compound  system  theory  remark  result
Mo(acac)3 adsorbed on Mo(110) precovered with 8.0 CO per nm²  1.75 nm² cell, acac: acetylacetonate  r²SCAN+rVV10//rev-vdW-DF2  the same calculation in rev-vdW-DF2 missed its lab check on clean surfaces  adsorption energy (negative if bound) -3.27 eV; change in adsorption energy from the clean surface (positive if weaker) 4.02 eV
octafluorocyclobutane adsorbed on fluorinated anatase TiO2(101), with 5.2 terminal F and 5.2 bridging F per nm²  molecularly adsorbed at 0.86 per nm²  HSE06-D3//r²SCAN+rVV10  not checked against measurements  adsorption energy (negative if bound) -0.29 eV
RuF5(ads) on CH3-precovered Ru(0001) with a CH3 areal density of 5.9 × 10^14 cm⁻²  1.02 nm² of surface per periodic cell  optB88-vdW//rev-vdW-DF2  the same calculation in rev-vdW-DF2 missed its lab check on clean surfaces  adsorption energy (negative if bound) -4.65 eV; change in adsorption energy from the clean surface (positive if weaker) -0.14 eV
Co(iPr-amd)2 adsorbed on Co/Si-terminated CoSi(100) precovered with 0.6 iPr-amd per nm²  1.56 nm² cell, iPr-amd: N,N'-diisopropylacetamidinate  optB88-vdW//rev-vdW-DF2  the same calculation in rev-vdW-DF2 missed its lab check on clean surfaces; an adsorbed state may be short-lived  adsorption energy (negative if bound) -3.22 eV